PET-OMAD-S (machine-learned potential) run on titanium vanadium indium carbide (TiVInC) (P-3m1) finished: C44 = 89.29 GPa, isotropic Poisson ratio (VRH) = 0.232, polycrystalline longitudinal sound velocity = 6.122 km s⁻¹, S-wave velocity of the polycrystalline material = 3.616 km s⁻¹, θ_D from elastic constants = 497.1 K
DFT (PBEsol) run on rubidium silver telluride (RbAgTe) (P-6m2) finished: V/N = 33.6 Å^3/atom
HSE06+D3(BJ) run on In4Se3S (Cm) finished: ΔE_f = -0.62 eV per atom
DFT (r2SCAN) run on Sr3MoO6 (C2/m) finished: ΔE_f = -2.88 eV per atom
DFT (PBEsol) run on calcium fluoroberyllate (CaBeF4) (I4_1/a), [110]–[001] shear strain: +3.6% (remark: without LO-TO splitting) finished: highest Γ-point phonon frequency = 771 cm⁻¹
DFT (r2SCAN) run on barium strontium palladium phosphide (BaSrPd2P2) (P-3m1) finished: density of states N(E) averaged over approximately E_F ± 0.2 eV = 0.597 states/eV per atom, direction-averaged Drude plasma frequency = 4.564 eV, intraband plasma frequency ω_p (E ∥ ab) = 5.562 eV, ħω_p,c = 0.787 eV, ρ × λ (directional average) = 18.31 10⁻¹⁶ Ω m², in-plane ρλ product = 12.60 10⁻¹⁶ Ω m²
PET-OMat-S (machine-learned potential) run on zirconium aluminum carbide (Zr3AlC) (Pm-3m) finished: V/N = 18.5 Å^3/atom
hybrid DFT (HSE06) run on hafnium titanium silicide (HfTiSi) (I4/mmm) (remark: without LO-TO splitting) finished: highest Γ-point phonon frequency = 356 cm⁻¹
DFT (r2SCAN) run on LuAlTa2O8 (Cmmm) (remark: doubtful) finished: CBM effective mass = 1.32 m₀
hybrid DFT (HSE06) run on intermetallic Cd2Ag3 (Immm), -4.5% uniaxial strain parallel to [001] finished: computed electronic band gap = 0.00 eV
DFT (PBEsol) run on intermetallic Mn2CoIn (P4mm) (remark: doubtful) finished: V/N = 13.1 Å^3/atom
SevenNet-l3i5 (machine-learned potential) run on Sr2SbAs5 (Cm) finished: bulk modulus B_0 = 31 GPa
DFT (r2SCAN) run on lutetium oxide (LuO2) (C2/m) (remark: without LO-TO splitting) finished: highest Γ-point phonon frequency = 910 cm⁻¹
DFT (r2SCAN) run on MnW3B8 (Fmmm) (remark: not the ground state) finished: ΔE_f = -0.15 eV per atom
DFT (r2SCAN) run on calcium scandium oxide (Ca2ScO3) (Immm) finished: ΔE_f = -3.14 eV per atom
DFT (LDA) run on MgSrF2 (R-3m) finished: V/N = 17.8 Å^3/atom
hybrid DFT (HSE06) run on Zn4OTe3 (P-43m), +3% equibiaxial strain in (001), other strain components zero (remark: doubtful) finished: computed electronic band gap = 0.41 eV
SG4 run on intermetallic Na4BaBi2 (R-3m) finished: V/N = 32.5 Å^3/atom
SevenNet-0 (machine-learned potential) run on indium tin fluoride (InSnF5) (Immm) (remark: without LO-TO splitting) finished: highest Γ-point phonon frequency = 534 cm⁻¹
DFT (r2SCAN) run on Ti3WAl2 (P4/mmm) finished: lattice parameter along the a axis = 3.235 Å, c = 9.232 Å, density ρ = 6.556 g/cm3, mean nearest-neighbor separation = 2.742 Å
hybrid DFT (HSE06) run on intermetallic TaNb2Ru6Pt3 (C2/m) finished: ΔE_f = -0.57 eV per atom
r2SCAN+D3(BJ) run on Sn2TiS2Se4 (P-3m1), +3% equibiaxial strain in (0001), other strain components zero (remark: without LO-TO splitting) finished: highest Γ-point phonon frequency = 283 cm⁻¹
DFT (r2SCAN) run on intermetallic BaMg4La (F-43m) finished: resistivity ρ at 300 K = 59.0 μΩ cm
r2SCAN+D3(BJ) run on In2Br5Cl (P1) finished: V/N = 30.6 Å^3/atom
PET-OMAD-S (machine-learned potential) run on SnMgSSe (P-4m2) (remark: without LO-TO splitting) finished: highest Γ-point phonon frequency = 315 cm⁻¹
DFT (PBEsol) run on Ta2Sn (I4/mmm) finished: frequency of the lowest Γ-point optical mode (negative values denote imaginary frequencies) = 153.4 cm⁻¹
hybrid DFT (HSE06) run on Hg2Zn4S5Se (R3m) (remark: without LO-TO splitting) finished: highest Γ-point phonon frequency = 334 cm⁻¹
RPA@r2SCAN run on lanthanum fluoride sulfide (LaSF) (P-6m2) finished: relative energy vs. the P4/nmm polymorph = 73.96 meV per atom
OFR2 run on intermetallic VRh7 (Fm-3m) finished: density of states N(E) averaged over approximately E_F ± 0.2 eV = 0.954 states/eV per atom
PET-OMAD-S (machine-learned potential) run on intermetallic TiAgCu2 (Fm-3m) finished: frequency of the lowest Γ-point optical mode (negative values denote imaginary frequencies) = 151.6 cm⁻¹
hybrid DFT (HSE06) run on scandium aluminum nitride (ScAlN2) (R-3m), [1-100]–[11-20] shear strain: +2.25% finished: computed smallest direct gap = 3.857 eV
hybrid DFT (HSE06) run on intermetallic Ti3TaSn2 (P-3m1) finished: density of states N(E) averaged over approximately E_F ± 0.2 eV = 0.487 states/eV per atom, Hill shear modulus = 59.90 GPa, VRH Young's modulus = 157.5 GPa, C11 = 225.5 GPa, C12 = 109.7 GPa, C13 = 90.62 GPa